First-principles data

rearranged NH2- and NH-terminated amorphous Si3N4 surface in which 0.9 NH2 groups per nm² have been replaced by chlorine, 1.16 nm² cell
functional: r²SCAN+rVV10
remark: from a provisional projection; one patch of a glass that a learned potential made
average Si-N back-bond ICOHP before surface modification (bonds that stay intact, surface Si that receives 1 added Cl): -7.95 eV
mean ICOHP per intact Si–N back bond in the modified surface, surface Si carrying 1 added Cl: -8.09 eV

AlN(10-10), with one OH on each top Al and one H on each top N, after adsorbing 8.6 HCl per nm², 0.93 nm² cell
functional: r²SCAN+rVV10
remark: a rebuilt layer, which a real surface needn't reach; from a provisional projection; the starting surface has a lower form
average Al-N back-bond ICOHP before surface modification (bonds that stay intact, surface Al that receives 1 added Cl): -5.43 eV
mean ICOHP per intact Al–N back bond in the modified surface, surface Al carrying 1 added Cl: -5.42 eV